α-ZrNCl (space group No. 59), (001) slab
functional: vdW-DF-cx
surface energy σ: 0.1 J/m^2

alpha-ThC2 (space group No. 15), (110) slab
functional: r2SCAN
surface energy σ: 1.6 J/m^2

antifluorite K2PtCl6, (111) slab
functional: r2SCAN+rVV10
surface energy σ: 0.2 J/m^2

C49 ZrSi2, (010) slab
functional: r2SCAN+rVV10
surface energy σ: 2.1 J/m^2

1H-CaAlSi (space group No. 187), (20-21) slab
functional: PBE
surface energy σ: 0.9 J/m^2

Ba5Bi3 (space group No. 193), (10-10) slab
functional: PBE
surface energy σ: 0.4 J/m^2

BaCuSi (space group No. 194), (11-20) slab
functional: PBE
surface energy σ: 0.7 J/m^2

BaIn2Te4 (space group No. 66), (011) slab
functional: r2SCAN+rVV10
surface energy σ: 0.3 J/m^2

RbZr4N5 (space group No. 186), (0001) slab, alternative slab cut
functional: r2SCAN+rVV10
surface energy σ: 1.3 J/m^2

Zr4Te3 (space group C2/m), (10-3) surface
functional: r2SCAN+rVV10
surface energy σ: 0.6 J/m^2

LiPt3 (space group No. 221), (111) slab
functional: PBE
surface energy σ: 1.4 J/m^2

TiS2 (space group No. 71), (013) slab
functional: PBE
surface energy σ: 0.0 J/m^2